First-principles data

Ge(001)–GeO2 interface, Ge atom (bonded to 2 O at 1.77 to 1.78 Å and 2 Ge at 2.44 to 2.46 Å; 0.6 Å into the amorphous GeO2 from the interface) in a stack by HSE06 (remark: one small model of the interface) → Ge IAO charge (ground state) 0.93 e